Q: What does PBEsol give for a neutral Si vacancy in Y2Ir4Ge3Si [P-4m2] (40-atom cell)?
A: The mean density of states in a window of roughly ±0.4 eV centred on EF is 0.507 states/eV per atom.

Q: What does r2SCAN+D3(BJ)-ATM give for neutral indium on the bismuth site in Au3InSnBi [R3, #146] (24-atom simulation cell)?
A: The mean density of states in a window of roughly ±0.4 eV centred on EF is 0.403 states/eV per atom.

Q: What does LDA give for the (11-20) surface of SrCuAs [P-6m2, #187] (6.2 Å thick film)?
A: The mean density of states in a window of roughly ±0.2 eV centred on EF is 0.160 states/eV per atom.

Task: estimate the SevenNet-l3i5 (machine-learned potential) result for the (11-20) surface of Ti6Ta2Mo [P-3, #147] (11.8 Å thick film) (remark: doubtful).
Answer: γ_surf 1.60 J m⁻²

Task: estimate the r2SCAN+D4 result for a neutral indium-site vacancy in Ba3InSe4Cl [I4/mcm, #140] (36-atom simulation cell).
Answer: total magnetic moment per cell 1 μ_B and maximum atom-resolved spin moment 0.393 μ_B

Q: What does PBEsol give for a neutral tin-site vacancy in Pb2Sn2SSe3 [R-3m, #166] (32-atom simulation cell, with respect to the elemental phases)?
A: The E_form is 1.35 eV.

Task: estimate the HSE06 result for calcium indium sulfide [I422, #97].
Answer: ρ_calc 3.823 g/cm3, mean NN distance 2.567 Å, a-axis lattice constant 7.323 Å, lattice parameter c 6.446 Å and avg. distance from S to its 2 NNs 2.473 Å
In experiments on CaIn2S4 (spinel, Fd-3m), the density is 4.1 g/cm³.

Task: estimate the PBEsol result for MgNiIn [Pnma, #62].
Answer: Debye temperature derived from elastic moduli 291.3 K